Calculations on monolayer TiOF2 in the NbOI2 structure (antipolar phase with polarization reversed in every other row of cells, on the polar lattice) with r2SCAN+rVV10 (remark: not checked against measurements; the polar form is unstable) yield an energy relative to the polar form of -20.70 meV per 8-atom cell.
With r2SCAN+rVV10, we obtain for HfCp(NMe2)3 adsorbed on bare In0.5Ga0.5As(110) (molecularly adsorbed at 0.51 per nm²) (remark: this method missed its lab check; the alloy is an ordered stand-in) an adsorption energy (negative if bound) of -1.44 eV.
Calculations on one Cl atom replacing one O atom in amorphous In-Ga oxide (In:Ga atomic ratio 3:1) (site average) with DD-PBE0 (remark: a learned potential made the glass; not checked against measurements) yield a reaction energy of filling the O vacancy (negative if favourable) (from ½Cl2, charge +2 when empty and +1 when filled, Fermi level at the conduction band minimum) of -1.39 eV.
Calculations on dissolved Ir in molybdenum phosphide MoP (P-6m2, #187) (chemical potentials bounded by the elemental phases or spontaneous vacancy formation, competing compounds not considered) with PBEsol on r2SCAN geometries (remark: the same calculation in r2SCAN missed its lab check; this route is in doubt) yield an equilibrium activation energy of diffusion by Mo vacancies, from its most stable site (Mo-rich) of 6.17 eV, an equilibrium activation energy of diffusion by P vacancies, from its most stable site (Mo-rich) of 3.95 eV, an equilibrium activation energy of diffusion by Mo vacancies, from its most stable site (P-rich) of 4.65 eV and an equilibrium activation energy of diffusion by P vacancies, from its most stable site (P-rich) of 8.52 eV.
With LAK with a full core hole on r2SCAN geometries, we obtain for an O atom (neighbours In at 2.06 Å (which has 6 O), In at 2.11 Å (5 O), In at 2.13 Å (7 O)) in non-crystalline In-Ga oxide of metal composition In:Ga = 2:1 (quenched structure 3, no defects, broadening of 1 eV, energy axis shifted so the ZnO peak matches experiment) (remark: such values missed their lab check; a learned potential made the glass) an onset of the O K-edge absorption (where the cross-section reaches 0.25 Mb) of 531.16 eV, a centroid of the O K-edge absorption (over 528 to 548 eV) of 538.47 eV, a peak energy of the O K-edge absorption (1st of 2 peaks) of 533.0 eV and a peak energy of the O K-edge absorption (2nd of 2 peaks) of 537.7 eV.
With DD-r2SCAN, we obtain for the Al_Ti defect in rutile (TiO2) (total spin moment of 2 μB in the +1 charge state and 1 μB in the 0 charge state) (remark: depends on the cell's size; the host itself traps this carrier about as well) a transition level above valence band (+1/0) of 0.41 eV and a transition level below conduction band (+1/0) of 3.06 eV.
With PBEsol ΔSCF on r2SCAN+rVV10 geometries, we obtain for a C atom (in C8H20HfN2; bonded to 3 H and C; one of 4 alike) of the adsorbed product of the step O-Hf(NEt2)3* + H → O-Hf(NEt2)2* + HNEt2 (earlier: Hf(NEt2)4 binds at O-H and loses NEt2 as HNEt2) on hydroxylated α-cristobalite SiO2(101) (single silanols, 4.9 OH/nm²) (surface coverage 0.61 nm⁻²) (remark: not checked against measurements; the product may have lower forms) a core-level C 1s binding-energy shift (relative to C bonded to 3 H and C in gaseous Hf(NEt2)4) of -0.02 eV.
With G0W0@ωB97X-D3(BJ)//ωB97X-D3(BJ), we obtain for gaseous SnH(vinyl) (name: hydrido(vinyl)tin) (remark: not checked against measurements) a binding energy of occupied level 8 (counted from the highest, with levels of like energy grouped) of 24.1 eV.
With r2SCAN+rVV10, we obtain for the ligand transfer F* + HI → I* + HF, which hands I to a top Hf atom (originally bonded to 6 F) on (100) facet of HfF4 (in-plane supercell area: 1.52 nm2) (remark: not checked against measurements) an adsorption energy before reaction (negative if bound) of -0.67 eV, a reaction energy (from the separated reactants to the separated products) of 0.39 eV, a reaction energy (from the separated reactants to the adsorbed products, before desorption) of -0.17 eV and a desorption energy of the gaseous product of 0.56 eV.
With HSE06 on r2SCAN geometries, we obtain for an O atom (bonded to 1 In and 2 Ga; 2.17 Å from the defect) at interstitial H (charge +1; as a hydroxyl; nearest metals Zn at 2.4 Å, In at 2.5 Å, Zn at 2.6 Å, Ga at 2.8 Å and Zn at 3.5 Å) in amorphous In-Ga-Zn oxide (In:Ga:Zn = 1:3:2) (remark: such values missed their lab check; a learned potential made the glass) a quadrupole coupling C_Q of ¹⁷O of 5.33 MHz.
Calculations on the etch step (*Ge)GeF3 + *Ge-F → *Ge + *Ge + GeF4(g) (GeF4 leaving, with a neighbour's F; once the site has reacted with 2 F2) on 2×1-reconstructed Si0.5Ge0.5(100) surface, one F per dimer atom (in-plane supercell area: 1.22 nm2) with HSE06-D3(BJ)//r2SCAN+rVV10 (remark: not checked against measurements; one random arrangement of the alloy) yield a reaction energy (to the adsorbed products, before desorption) of 1.03 eV.
Calculations on an ordered monolayer of the alkene C8H7F9 (Si-H* + R-CH=CH2 → Si-CH2CH2R*, R = 1H,1H,2H,2H-perfluorohexyl) on H-capped Si(111) (every first-layer Si bearing a single H) (surface density 2.23 molecules per nm², 2 in each cell) with BEEF-vdW on rev-vdW-DF2 geometries (remark: not checked against measurements) yield a reaction energy per molecule (from the uncoated surface and the gas, negative if favourable) of -1.70 eV.
With r2SCAN, we obtain for an O atom (bonded to 1 Ga and 2 Zn; 2.95 Å from the defect) at interstitial H (charge -1; as H on metal; nearest metals Zn at 1.6 Å, Zn at 1.6 Å, Ga at 2.7 Å, Ga at 3.0 Å and Ga at 3.4 Å) in non-crystalline Ga-Zn oxide of metal composition Ga:Zn = 1:1 (remark: not checked against measurements; a learned potential made the glass; usually not the lowest form at this charge; includes a lasting rearrangement of the glass; without the cell's charged background, about 0.2 eV higher per unit of positive charge; with the core hole its sign may differ) an initial-state O 1s binding-energy shift (relative to its element's mean in the defect-free film) of -0.45 eV and an initial-state O 1s binding-energy shift (relative to the same atom without the defect) of -0.03 eV.
With r2SCAN+rVV10, we obtain for Zr(NMe2)4 adsorbed on a free monolayer of WSe2 (molecularly adsorbed at 0.66 per nm²) (remark: not checked against measurements) an adsorption energy (negative if bound) of -0.77 eV.
Calculations on ZrO2:Be (Pca2₁, 3.12% cation-site substitution, 1.56% of O sites vacant for charge balance) ((111)-oriented film at +2% biaxial strain, single Zr31BeO63 special quasirandom structure, lowest unconstrained polarization-switching path found for 32 formula units) with LDA (remark: not checked against measurements) yield a switching barrier of 11.9 meV per formula unit.
Calculations on Co on Hf's site in HfZrO4 (Pc) (polar orthorhombic phase, Hf and Zr in alternate (001) planes, charge -2, spin 3/2, about C1 symmetry, nucleus: O with 2 Zr at 2.11 to 2.21 Å, 1 Co at 2.14 Å and 1 Hf at 2.19 Å, 2.14 Å from the atom with the most spin) with HSE06 yield a net p spin on the atom (in its PAW sphere) of 0.021 electrons.
With PBEsol on HSE06 geometries, we obtain for the Cu_Ge defect in Ge (at the measured lattice, charge -2, spin 1/2, about Cs symmetry, nucleus: Ge with 4 Ge at 2.45 to 2.47 Å, 5.95 Å from the atom with the most spin, mean of 2 alike) (remark: probably depends on the cell's size; sensitive to the k-mesh) a net spin on the atom (in its Voronoi cell) of 0.033 electrons.
With r2SCAN ΔSCF on r2SCAN+rVV10 geometries, we obtain for a Cl atom (bonded to In, and to Ni of the surface) of intact adsorbed InCl3 on clean NiSi(010) surface (indexed in Pnma with b as the shortest axis) (surface coverage 0.89 nm⁻²) (remark: not checked against measurements; the thin slab distorts; the surface is metastable, as it has a lower form; partly dissociated, with a bond stretched by over 18%; at best metastable, as a reacted form is lower) a core-level Cl 2p3/2 binding-energy shift (relative to Cl bonded to In in gaseous InCl3, after adding the adsorbate-free surface's work function) of -2.95 eV, an initial-state part of the Cl 2p3/2 shift (relative to Cl bonded to In in gaseous InCl3, after adding the adsorbate-free surface's work function) of -0.23 eV and a final-state (screening) part of the Cl 2p3/2 shift (relative to Cl bonded to In in gaseous InCl3, after adding the adsorbate-free surface's work function) of -2.72 eV.
With r2SCAN, we obtain for Si on B's site next to Si on B's site in BN (F-43m) (charge 0) (remark: such values missed their lab check) an initial-state N 1s binding-energy shift from the perfect crystal (one atom 1.4 Å from the defect's centre) of -0.72 eV, an initial-state N 1s binding-energy shift from the perfect crystal (mean over 4 atoms 2.2 Å from the defect's centre) of -0.17 eV, an initial-state N 1s binding-energy shift from the perfect crystal (mean over 2 atoms 2.7 Å from the defect's centre) of 0.20 eV and an initial-state N 1s binding-energy shift from the perfect crystal (mean over 2 atoms 2.8 Å from the defect's centre) of -0.08 eV.
With detailed balance with unit sticking on r2SCAN+rVV10//rev-vdW-DF2, we obtain for Al(C2H5)2Cl adsorbed on the Al/Sc-terminated Al3Sc(111) surface (remark: the same calculation in rev-vdW-DF2 missed its lab check on binding energies) a log10 of the desorption rate constant in s⁻¹ (200 °C) of -0.7 and a log10 of the desorption rate constant in s⁻¹ (300 °C) of 2.4.
With rev-vdW-DF2//r2SCAN+rVV10, we obtain for the reaction S(g) → S(surface) on S-covered ZrN(100) at a coverage of 2.4 S atoms/nm², starting from the clean surface (in-plane supercell area: 0.84 nm2) (remark: not checked against measurements) a mean reaction energy (from zero up to this coverage) of -4.64 eV.
Calculations on a vacant O site near the interface of orthorhombic-phase Hf0.5Zr0.5O2(100) on amorphous Al2O3 (0.1 Å into the orthorhombic Hf0.5Zr0.5O2 from interface 2, total charge +1, reaction: H in the O vacancy → the vacancy + H on a nearby anion) with HISS + transition-state theory with a kT/h prefactor (remark: one path at one site in one model; the products have a lower arrangement; not checked against measurements) yield a log10 of the zero-point-corrected reverse rate per second (at 125 °C) of 6.1 and a log10 of the zero-point-corrected reverse rate per second (at 400 °C) of 9.1.
Calculations on an O atom (bonded to 3 In; 3.91 Å from the defect) (the higher in shift of 2 such) at interstitial H (charge -1; as a hydroxyl; nearest metals In at 2.5 Å, In at 2.6 Å, In at 2.6 Å, In at 2.8 Å and In at 2.9 Å) in amorphous In-Zn oxide (In:Zn = 5:1) with r2SCAN (remark: not checked against measurements; a learned potential made the glass; it may ionize in a larger cell; metals trap two of the electrons, and in HSE06 such forms are almost never as stable as charge +1; without the cell's charged background, about 0.2 eV higher per unit of positive charge; with the core hole its sign may differ) yield an initial-state O 1s binding-energy shift (relative to its element's mean in the defect-free film) of -0.18 eV and an initial-state O 1s binding-energy shift (relative to the same atom without the defect) of 0.05 eV.
With r2SCAN, we obtain for an O atom (bonded to 2 In, 1 Ga and 1 Zn; 3.42 Å from the defect) at an O vacancy (charge 0; the missing O was bonded to 2 In and 1 Ga; nearest metals Ga at 1.5 Å, In at 2.4 Å, In at 2.5 Å, Zn at 2.9 Å and Ga at 2.9 Å) in amorphous In-Ga-Zn oxide (In:Ga:Zn = 2:3:1) (remark: not checked against measurements; a learned potential made the glass; with the core hole its sign may differ) an initial-state O 1s binding-energy shift (relative to its element's mean in the defect-free film) of -0.57 eV and an initial-state O 1s binding-energy shift (relative to the same atom without the defect) of -0.18 eV.